Ba3SrCa4 [Pmn21]; r2SCAN; saturation magnetisation μ_0M_s 0.001 T; degree of spin polarisation at the Fermi energy 45 %